Simulation summary

crystal  space group  case  theory  remark  result
o-phase Hf$_{0.5}$Zr$_{0.5}$O$_2$(100) on an amorphous SiO$_2$ layer  -  added F atom (bonded to 1 Zr at 2.07 Å and 1 Hf at 2.08 Å with an angle of 116°; 0.2 Å into the orthorhombic Hf0.5Zr0.5O2 from the interface) at an O vacancy with added 2 F (charge +1; spin moment 1 μB; at the interface) in a stack  HSE06 ΔSCF  atoms' shifts narrowly missed their lab check; one small model of the interface; the alloy is an ordered stand-in; the mean of any spin-split line  core-level F 1s binding energy (from the valence band maximum of orthorhombic Hf0.5Zr0.5O2, calibrated to one measured line) 682.55 eV
ordered Hf$_{0.5}$Zr$_{0.5}$O$_2$  Pc  Cr incorporated on the Hf sublattice ($\mathrm{Cr_{Hf}}$), total spin moment of 1 μB in the +1 charge state and 2 μB in the 0 charge state  hybrid DFT (HSE06)  -  mass-weighted displacement ΔQ between the charge states (+1/0) 3.21 amu^½ Å; largest displacement of an atom between the charge states (+1/0) 0.31 Å
clean Ni(111)  -  ordered monolayer of the alkyne C8H6 (R-C≡CH → RCC* + ½ H2, R = phenyl), 3.21 molecules/nm², 1 per cell  optB88-vdW on rev-vdW-DF2 geometries  this kind of calculation missed its lab check; such changes were mostly too negative; noisy by about 0.05 eV  change in work function on coating -1.20 eV
intermediate 2 of the F⁻-induced Si-O bond cleavage of SiF$_3$-OSiH$_3$, a cluster model of SiO$_2$, in water  -  2 further explicit waters, etchant at 1 mol/L, associative path; at this point: adduct  ωB97M-V/SMD//B3LYP-D4  -  Si-O Wiberg bond order (bond to the leaving group) 0.56; intrinsic atomic orbital charge on the central Si 1.98 e; intrinsic atomic orbital charge on the leaving O -1.03 e
gaseous TeI2  -  name: tellurium diiodide  binary-encounter-Bethe (BEB) theory on G0W0 levels//ωB97X-D3(BJ)  not checked against measurements  total electron-impact ionization cross section at 10 eV 0.675 Å²; total electron-impact ionization cross section at 12 eV 2.62 Å²; total electron-impact ionization cross section at 15 eV 6.14 Å²; total electron-impact ionization cross section at 20 eV 10.4 Å²; total electron-impact ionization cross section at 30 eV 15.0 Å²; total electron-impact ionization cross section at 50 eV 17.0 Å²
N$_2$H$_4$(ads) → 2 NH$_2$(ads) on Ir(111) with 7.8 preadsorbed F atoms per nm²  -  slab cell with a surface area of 1.03 nm²  rev-vdW-DF2  this method missed its lab check on clean surfaces' barriers  activation barrier from the adsorbed reactant 0.78 eV; reverse activation barrier from the separately adsorbed products 0.90 eV; energy of the transition state less that on the clean surface, both relative to the gas -1.61 eV
V_O defect in the TiN(001)–a-Al$_2$O$_3$–TiN(001) sandwich  -  in a-Al$_2$O$_3$, 5.4 Å from the outermost atomic plane of the electrode at interface 1, coordinated by 3 Al, 8.6×10¹³ cm⁻²  LAK  one site in one model; includes a wider rearrangement of the stack; a lone defect's would differ; not checked against measurements  scavenging energy to move this site's O into the electrode (negative if favourable) (on an inner site of the electrode's N, which is pushed towards the interface or into it) 4.85 eV
gaseous CuH(hfac)  -  name: (hexafluoroacetylacetonato)hydridocopper  G0W0@ωB97X-D3(BJ)//ωB97X-D3(BJ)  not checked against measurements  binding energy of occupied level 7 (counted from the highest, with levels of like energy grouped) 12.6 eV; binding energy of occupied level 8 (counted from the highest, with levels of like energy grouped) 12.8 eV; binding energy of occupied level 9 (counted from the highest, with levels of like energy grouped) 12.9 eV; binding energy of occupied level 10 (counted from the highest, with levels of like energy grouped) 13.2 eV; binding energy of occupied level 11 (counted from the highest, with levels of like energy grouped) 13.4 eV; binding energy of occupied level 12 (counted from the highest, with levels of like energy grouped) 13.9 eV
N-doped CdTe (F-43m, 2.3×10²⁰ cm⁻³, 1.56% of Te sites substituted)  -  neutral dopant repeated periodically, cell clamped at the dopant-free r2SCAN+rVV10 lattice, SO coupling ignored  LAK on r²SCAN geometries  not checked against measurements  Fermi level below the valence band edge (undoped host with as many holes in jellium) 0.080 eV
Si  Fd$\bar{3}$m  Be_i at the interstitial-type Frank partial, Burgers vector 1/3⟨111⟩, line along ⟨110⟩, fault plane (111), core structure: 5/7 ring, with every atom fourfold, one defect per 15.4 Å of line  dielectric-dependent r²SCAN hybrid on r²SCAN geometries  the same calculation in r2SCAN missed its lab check  binding energy to the dislocation (positive if they attract, Fermi level at mid-gap, charge 0 at the core and +1 in the bulk) 1.24 eV
sinoite (Si$_2$N$_2$O)  -  complex of B incorporated on the Si sublattice and a N-on-O antisite ($\mathrm{B_{Si}}$–$\mathrm{N_{O}}$), charge +1, spin 1/2, about C1 symmetry, nucleus: Si with 1 O at 1.60 Å and 3 N at 1.69 to 1.83 Å, 2.74 Å from the atom with the most spin  PBEsol on HSE06 geometries  -  net spin on the atom (in its Voronoi cell) 0.015 electrons
8-formula-unit perovskite CaTiO$_3$ supercell with 4 K for Ca and 4 Nb for Ti  -  SQS, no configurational averaging, zero stress, space group: P1, pseudocubic axes: a ≤ b ≤ c  DFT (LDA)  not checked against measurements; the perovskite cell's tilts and polarity may come from its cation order  largest deviation of a cell angle from 90° 0.2 degrees
3C-GaP  -  vacancy-mediated Y diffusion on the Ga sublattice, path: the lowest for long-range travel, charge -3  DFT (r2SCAN)  not checked against measurements  migration barrier 2.53 eV; migration volume (positive if pressure raises the barrier) 0.5 Å³; slope of the migration barrier with tensile biaxial strain in the (001) plane (minimum over orientations) -56 meV/%; slope of the migration barrier with tensile biaxial strain in the (001) plane (maximum over orientations) 77 meV/%; slope of the migration barrier with tensile strain under uniaxial stress along [110] (minimum over orientations) -40 meV/%; slope of the migration barrier with tensile strain under uniaxial stress along [110] (maximum over orientations) 90 meV/%
4H-SiC  -  complex of Mg incorporated on the Si sublattice and P incorporated on the C sublattice ($\mathrm{Mg_{Si}}$–$\mathrm{P_{C}}$), 4H polytype, charge +1, spin 1, on the quasi-cubic site of C and the quasi-cubic site of Si, about Cs symmetry, nucleus: P with 3 Si at 2.14 to 2.16 Å and 1 Mg at 2.36 Å, part of the defect, 3.19 Å from the atom with the most spin  PBEsol on HSE06 geometries  -  net spin on the atom (in its Voronoi cell) 0.097 electrons
gas-phase formation of Ti(OH)$_4$ and HBr from Ti(OH)$_3$Br and H$_2$O by protonolysis  -  -  ωB97M-V//ωB97X-D3(BJ)  this method missed its lab check on activation energies; the saddle lies below the separated products  activation enthalpy at 298 K (from separated reactants, singlet path) 14.2 kJ/mol
amorphous Ga-Zn-O with Ga:Zn = 2:1  -  O atom (bonded to 3 Ga; 2.46 Å from the defect) at interstitial H (charge -1; as H on metal; nearest metals Ga at 1.5 Å, Ga at 2.6 Å, Ga at 2.8 Å, Ga at 3.1 Å and Zn at 3.1 Å)  HSE06 on r²SCAN geometries  such values missed their lab check; a learned potential made the glass; usually not the lowest form at this charge; includes a lasting rearrangement of the glass  quadrupole coupling C_Q of ¹⁷O 6.11 MHz
the first transition state in the aqueous oxidation of the Si-C bond of Si(OH)2F-CH3 (a cluster model of a low-k organosilicate) by H2O2 with F⁻  -  3 further explicit waters, etchant at 1 mol/L, its parts already together, multistep oxidation; at this point: Si-O forms and 2 H transfers  ωB97M-V/SMD//B3LYP-D4  -  Si-C Wiberg bond order (bond to the leaving group) 0.77; intrinsic atomic orbital charge on the central Si 1.84 e; intrinsic atomic orbital charge on the leaving C -0.94 e; Si-O Wiberg bond order (forming bond) 0.33
antiferrodistortive SrTiO$_3$  -  Rh incorporated on the Ti sublattice ($\mathrm{Rh_{Ti}}$), total spin moment of 2 μB in the +1 charge state and 1 μB in the 0 charge state  HISS  depends on the cell's size; may include a distortion of the host itself; from an extrapolated curve; such barriers missed their lab check, and real ones can be far lower  classical capture barrier from the configuration-coordinate curves (electron capture at charge +1) 1.00 eV; classical capture barrier from the configuration-coordinate curves (hole capture at charge 0) 0.01 eV
N on O's site near the interface of amorphous Al2O3 on ZnO(11-20)  -  z = 2.3 Å into ZnO, with z = 0 at interface 1  DFT (r2SCAN)  one site in one model; shallow levels aren't counted  stable charge with the Fermi level at the VBM of ZnO 2 e; stable charge with the Fermi level at the CBM of ZnO -1 e
amorphous Ga-Zn oxide (Ga:Zn = 1:5)  -  O atom (bonded to 4 Zn; 3.57 Å from the defect) at interstitial H (charge -1; as H on metal; nearest metals Zn at 1.6 Å, Zn at 1.8 Å, Zn at 3.0 Å, Zn at 3.0 Å and Zn at 3.2 Å)  DFT (r2SCAN)  not checked against measurements; a learned potential made the glass; usually not the lowest form at this charge; without the cell's charged background, about 0.2 eV higher per unit of positive charge; with the core hole its sign may differ  initial-state O 1s binding-energy shift (relative to its element's mean in the defect-free film) -0.28 eV; initial-state O 1s binding-energy shift (relative to the same atom without the defect) -0.05 eV
amorphous SiO2 with 4.1 OH per nm²  -  band of the C-C stretch of CH3 bonded to C (mixed with the N-C stretch of CH3 bonded to N; the higher in wavenumber of 2 such; one mode per cell) at the reacting site before the step (O)2Hf(NEtMe)2* + H2O → (O)2Hf(NEtMe)(OH)* + HNEtMe (earlier: Hf(NEtMe)4 binds at O-H and loses NEtMe as HNEtMe, then the grafted group loses NEtMe as HNEtMe to another O-H), 1.5 nm² cell  rev-vdW-DF2  such values missed their lab check in r2SCAN+rVV10; one small patch, and a learned potential made the glass  harmonic wavenumber 1023 cm-1
amorphous mixed oxide of indium, gallium and zinc in the atomic proportions 5:1:6  -  O atom (neighbours Zn at 2.01 Å (which has 4 O), In at 2.09 Å (4 O), In at 2.24 Å (5 O), In at 2.28 Å (6 O); 2.61 Å from the defect) at an O vacancy (charge 0; the missing O was bonded to 3 In and 1 Zn; nearest metals Zn at 1.6 Å, In at 2.1 Å, In at 2.3 Å, In at 2.8 Å and In at 2.9 Å), smeared by 1 eV, energy axis anchored to the peak position measured for ZnO  r²SCAN with a full core hole  not checked against measurements; a learned potential made the glass  peak cross-section of the O K-edge absorption (1st of 4 peaks) 1.14 Mb; peak cross-section of the O K-edge absorption (2nd of 4 peaks) 0.65 Mb; peak cross-section of the O K-edge absorption (3rd of 4 peaks) 0.47 Mb; peak cross-section of the O K-edge absorption (4th of 4 peaks) 0.45 Mb
all-amorphous HfO$_2$-on-In$_3$GaZn$_2$O$_8$ stack  -  O atom (bonded to 1 In at 2.02 Å and 2 Hf at 2.05 to 2.17 Å; 2.3 Å from the defect's centre; 0.3 Å into the amorphous In3GaZn2O8 from the interface) at an O vacancy (charge +2; 0.7 Å into the amorphous In3GaZn2O8 from the interface) in a stack  r²SCAN ΔSCF on HSE06 geometries  atoms' shifts narrowly missed their lab check; one small model of the interface  core-level O 1s binding-energy shift (relative to the same atom without the defect) 0.74 eV
diamond(111), with one H on each top C atom  -  etch step (*C)3CH + HCl(g) → (*C)3CCl + H2(g) (HCl replacing H), 0.88 nm² cell  r²SCAN+rVV10  the saddle may be that of another motion  zero-point correction to the activation barrier (from the adsorbed state) -0.18 eV; zero-point correction to the transition-state energy (relative to the separated reactants) -0.18 eV